Computed values

- CuCrO4 (copper chromate) in Cmcm, orthorhombic, +1.6% uniaxial strain along [100]: PBEsol spin polarisation near the Fermi level -49.92 %, largest spin moment on one atom 0.572 μB, energy relative to the unstrained cell 1.267 meV/atom, uniaxial stress, positive in tension 2.261 GPa
- Cu5Fe in Cmmm: r2SCAN spin polarisation near the Fermi level -39.92 %, shear modulus (Hill average) 55.68 GPa, Young's modulus (Hill average) 149.5 GPa, Poisson's ratio (Hill average) 0.343, longitudinal speed of sound in a polycrystal 5.125 km/s, transverse speed of sound in a polycrystal 2.507 km/s
- Ca3RuO6 in C2/m, monoclinic, on the lattice of Ba3RuO6: PBEsol spin polarisation near the Fermi level 92.84 %, largest spin moment on one atom 1.250 μB
- FeSn2 in Fddd: PBEsol spin polarisation near the Fermi level -26.13 %, largest spin moment on one atom 1.737 μB; vs lab value: FeSn2 (tetragonal, I4/mcm): ordered moment 1.6 μB (for Fe, neutron diffraction)